DFT results

Compound  Space group  Theory  Remark  E_mix (ref. LaAlSe2 and LaAlS2, both P21/m) [meV per atom]
LaAlSeS  Pm, no. 6  vdW-DF-C09  doubtful: it includes the strain energy of another functional's geometry  21.09